Calculated properties

We ran r²SCAN+rVV10 on polar orthorhombic (Pca21) ZrO2 with Mg on 6.25% of the cation sites and compensating vacancies on 3.12% of the O sites (in-plane cell vectors of the polar phase's (001) plane scaled by -2% biaxial strain, own orientation of lowest energy, one special quasi-random Zr30Mg2O62 cell) and found that its effective coordination number of Mg is 5.4, its mean bond length of Mg is 2.084 Å, its effective coordination number of Zr is 6.5, its mean bond length of Zr is 2.134 Å, its effective coordination number of O is 3.4 and its mean bond length of O is 2.131 Å.

We ran PBEsol ΔSCF on r²SCAN+rVV10 geometries on a Cl atom (bonded to Si; one of 2 alike) of intact adsorbed SiCl4 on AlN(10-10), with one NH2 on each top Al and one H on each top N (coverage 1.08 per nm²) (remark: its lab check passed, but had no case like this) and found that its core-level Cl 2p3/2 binding energy (from the vacuum level of the adsorbate-free surface, calibrated to one measured line) is 202.17 eV.

When a surface Ta atom (bonded to H and 10 Ta; level with the adsorbate-free surface's top heavy atom; one of 2 alike) beside reacted iPrOH (split into C3H7O (on Ta) and H (on Ta)) on clean (110) surface of tantalum (coverage = 0.81/nm2) is calculated with RPBE ΔSCF on r²SCAN+rVV10 geometries (remark: other products may be lower), the core-level Ta 4f7/2 binding energy (from the Fermi level, calibrated to one measured line) is 21.99 eV and the core-level Ta 4f7/2 binding-energy shift (relative to the substrate's own line) is 0.42 eV.

We ran DLPNO-CCSD(T)/CBS//B3LYP-D4 plus ωB97M-V/SMD solvation on the aqueous cleavage of the Si-B bond of SiH2(OH)-BH3⁻ (a cluster model of boron-doped silicon) by water (helped by NH3) (direct mechanism with no adduct intermediate, 3 additional explicit waters, etchant concentration 1 mol/L) (remark: this method missed its lab check; the change with temperature is unreliable) and found that its log10 of the Eyring rate per bond in s⁻¹ (80 °C, 1 mol/L of etchant) is -11.2.

We ran r²SCAN+rVV10 on the band of the twist of CH2 bonded to C and Ir (mixed with the rock of CH3 bonded to C; one mode per cell) at the reacting site after the step ZnEt* → Zn* + Et* (earlier: ZnEt2 dissociates at its bond to Et) on bare Ir(111) (1.0 nm² cell) (remark: such values missed their lab check in r2SCAN+rVV10; noisy force constants; the product may have lower forms) and found that its harmonic wavenumber is 902 cm-1 and its harmonic wavenumber with D in place of H is 652 cm-1.

We ran optB88-vdW//rev-vdW-DF2 on SiFI2* dissociation to SiFI* and I* on C54-phase TiSi2(131) with mixed Si/Ti termination (indexed with a < b < c) (remark: the same calculation in rev-vdW-DF2 missed its lab check) and found that its activation barrier from the adsorbed reactant is 0.04 eV.

When the gas-phase dissociation CoCp(py)⁻ → Co(py)⁻ + Cp (py: pyridine) is calculated with ωB97M-V//ωB97X-D3(BJ) (remark: not checked against measurements; the double hybrid and the other functionals disagree; spin-contaminated; a ground state's spin is unsure), the dissociation energy at 0 K is 3.56 eV.

We ran DFT-LDA on defective SrHfO3 in the perovskite structure with 1 Sr vacancy and 1 Hf-site W per 8 f.u. (lowest-energy configuration found, zero stress, space group P1, pseudocubic axes with a ≤ b ≤ c) (remark: not checked against measurements; the cell is polar, so this may be a frozen ferroelectric's response; includes local shifts around the defects) and found that its ionic polarization from formal charges is 6.2 μC/cm².

We ran r²SCAN on HSE06 geometries on a H interstitial defect neighboring a F atom occupying an O lattice site in zirconium silicate (space group I4_1/amd) (charge -1, spin 1/2, about C1 symmetry, nucleus: Zr with 7 O at 2.19 to 2.35 Å and 1 F at 2.30 Å, with the most spin) and found that its net spin on the atom (in its Voronoi cell) is 0.626 electrons.

When a Si atom occupying a P lattice site in indium phosphide (charge -1, Td symmetry, local vibrational mode: the only one, 3-fold degenerate) is calculated with r2SCAN meta-GGA, the harmonic wavenumber is 364 cm-1, the harmonic wavenumber (64-site cell, one k-point) is 368 cm-1 and the harmonic wavenumber (³⁰Si in place of ²⁸Si at the defect's Si) is 356 cm-1.

When vanadium nitride (space group Fm-3m) (under uniaxial tension along [111], all other stress components relaxed) is calculated with r2SCAN meta-GGA (remark: in r2SCAN the structure is unstable, or nearly so, even before it's strained), the strain energy (at 45% tensile strain) is 1359.0 meV/atom, the strain energy (at 47.5% tensile strain) is 1485.8 meV/atom, the strain energy (at 50% tensile strain) is 1612.5 meV/atom, the strain energy (at 52.5% tensile strain) is 1738.6 meV/atom, the strain energy (at 55% tensile strain) is 1863.7 meV/atom and the strain energy (at 57.5% tensile strain) is 1987.0 meV/atom.

We ran r²SCAN+rVV10 on the band of the Hf-O stretch of O bonded to Hf and Zn (one mode per cell) at the reacting site after the step O-H* + HfCl4 → O-HfCl3* + HCl on hydroxylated (0001) face of wurtzite-phase ZnO with bridging OH at an areal density of 5.6 nm⁻² (cell covering 1.1 square nanometres) (remark: not checked against measurements; the slab has an unscreened polarization field; the product may have lower forms) and found that its infrared intensity (per cell, field normal to the surface) is 72 km/mol.